{"compound": "adsorbate-free cubic-phase TaN(100) with structural distortion", "system": "surface Ta atom (bonded to H and 5 N; 0.5 Å below the adsorbate-free surface's top heavy atom) beside reacted EtCOOH (split into C3H5O2 (on Ta) and H (on Ta)), coverage 0.65 per nm²", "method": "RPBE ΔSCF on r²SCAN+rVV10 geometries", "remark": "its lab check passed, but had no case like this; the thin slab distorts; the surface is metastable, as it has a lower form; the slab is probably too thin, so it may be 0.4 eV off; its calibration, in a metal, may not carry over; other products may be lower", "core-level Ta 4f7/2 binding energy (from the Fermi level, calibrated to one measured line) [eV]": 23.65}